DFT results

HfO₂/SiO₂/strained-Si₀.₇₅Ge₀.₂₅(001) stack (Si in-plane lattice parameter), Ge atom (bonded to 2 Si at 2.35 Å, 1 P at 2.35 Å and 1 Ge at 2.45 Å; bonded to the added P; 1.8 Å into the Si0.75Ge0.25 from the Si0.75Ge0.25/SiO2 interface at the channel's lower face) at a Si dangling bond (backed by two Ge and one Si) with P in place of the Si (charge 0; 0.5 Å into the Si0.75Ge0.25 from the Si0.75Ge0.25/SiO2 interface at the channel's lower face) in a stack / DFT-HSE06 (remark: one small model of the interface; the alloy is an ordered stand-in) / ground-state IAO charge of Ge: -0.05 e
cubic Y₂O₃ in Ia3̄, cubic, iron incorporated on the yttrium sublattice (Fe_Y), charge +2, spin 3/2, on the Y site with 6 O at a mean 2.28 Å, about S6 symmetry, nucleus: Fe with 6 O at 1.94 Å, part of the defect and with the most spin / DD-PBE0 on HSE06 geometries (remark: transition-metal guests' couplings missed their lab check; the orbital term is left out, and may be large) / ⁵⁷Fe Fermi contact coupling: -14.1 MHz / anisotropic ⁵⁷Fe hyperfine coupling constant b (A∥ = a + 2b): 0.47 MHz